## wurtzite GaN with Sc on 16.7% of the cation sites, (0001) film at -1% biaxial strain, one quasi-random Ga40Sc8N48 cell
DFT-LDA results
remark: not checked against measurements
lattice constant a: 3.176 Å
lattice constant c: 5.195 Å

## Ruddlesden-Popper Sr2TiO4, (001) film at +2% biaxial strain, space group I4/mmm, the ideal Ruddlesden-Popper cell's axes a ≤ b
r2SCAN+rVV10 results
remark: not checked against measurements
lattice constant a: 3.953 Å
lattice constant b: 3.953 Å
lattice constant c: 12.396 Å
volume per formula unit: 96.87 Å³
mean bond angle at the anions that join octahedra: 180.0 degrees

## perovskite cell of 4 SrTiO3 units with co-substitution of 1 Sr by La and 1 Ti by Al, lowest arrangement found, (001) film at -3% biaxial strain, space group P2, pseudocubic axes a ≤ b
r2SCAN+rVV10 results
remark: not checked against measurements; for one orientation of the dopants
lattice constant a: 3.749 Å
lattice constant b: 3.749 Å
lattice constant c: 3.978 Å
volume per formula unit: 55.92 Å³
mean bond angle at the anions that join octahedra: 170.0 degrees

## rock salt GaN with Be on 6.25% of the cation sites and compensating vacancies on 2.08% of the N sites, stress-free, one quasi-random Ga45Be3N47 cell
DFT (PBEsol) results
remark: not checked against measurements
lattice constant a: 4.231 Å

## Mg/Hf co-substituted GaN in the layered hexagonal phase, kept flat, with cation-site fractions of 12.5% and 12.5%, respectively, stress-free, one quasi-random Ga36Mg6Hf6N48 cell
DFT-LDA results
remark: not checked against measurements
lattice constant a: 3.369 Å
lattice constant c: 4.578 Å

## wurtzite AlN with B on 16.7% of the cation sites and Gd on 16.7% of the cation sites, stress-free, one quasi-random Al32B8Gd8N48 cell
HSE06 hybrid DFT results
remark: not checked against measurements
lattice constant a: 3.233 Å
lattice constant c: 4.884 Å

## polar Pca2₁ phase of HfO2 with 6.25 cat.% Si, (111) film at 0% biaxial strain, one quasi-random Hf30Si2O64 cell
r2SCAN meta-GGA results
remark: not checked against measurements
lattice constant a: 5.309 Å
lattice constant b: 4.991 Å
lattice constant c: 5.025 Å

## wurtzite Al0.75Sc0.25N with Hf on 4.17% of the cation sites and C on 4.17% of the anion sites, stress-free, one quasi-random Al34Sc12Hf2C2N46 cell
HSE06 hybrid DFT results
remark: not checked against measurements
lattice constant a: 3.258 Å
lattice constant c: 4.976 Å

## wurtzite Al0.75Sc0.25N with 2.08% Hf on the cation sublattice and 2.08% C on the anion sublattice, stress-free, one quasi-random Al35Sc12HfCN47 cell
HSE06 hybrid DFT results
remark: not checked against measurements
lattice constant a: 3.239 Å
lattice constant c: 4.988 Å

## wurtzite GaN co-doped with Be (4.17% of cation sites) and Ti (4.17% of cation sites), stress-free, one quasi-random Ga44Be2Ti2N48 cell
DFT (PBEsol) results
remark: not checked against measurements
lattice constant a: 3.173 Å
lattice constant c: 5.160 Å

## Hf2Ga (I4/mcm)
r2SCAN meta-GGA results
lattice constant a: 6.681 Å
lattice constant c: 5.266 Å
measured: a = 6.686, c = 5.295 Å (Al2Cu type)

## WC (tungsten monocarbide) (P-6m2)
r2SCAN meta-GGA results
lattice constant a: 2.913 Å
lattice constant c: 2.836 Å
energy of formation (against diamond): -0.23 eV per atom
measured: a = 2.91, c = 2.84 Å (hexagonal)